Computed values

CrPt₂Sn₄ (space group No. 166) by r2SCAN meta-GGA → plasma frequency 5.14 eV, rms Fermi velocity 7.99 ×10⁵ m/s, resistivity times mean free path 15.4 ×10⁻¹⁶ Ω m², lowest plasma frequency 3.74 eV, highest plasma frequency 5.71 eV, resistivity times mean free path along best axis 12.8 ×10⁻¹⁶ Ω m²
VW₄Al (space group No. 12) by r2SCAN meta-GGA → states at the Fermi level per eV per atom of its element (V 3d) 0.76, states at the Fermi level per eV per atom of its element (W 5d) 0.34, states at the Fermi level per eV per atom of its element (Al 3p) 0.12
LaSn₂Sb₂ (space group No. 63) by r2SCAN+rVV10 → absorption of a small sphere in water (400 to 700 nm) 13 μm²/μm³, absorption of a small sphere in water (700 to 1350 nm) 3.5 μm²/μm³
C₆H₁₄CuO₈ (space group No. 14) by r2SCAN+rVV10 → other spins edge below the valence band top 0.59 eV, other spins edge above the conduction band bottom 2.97 eV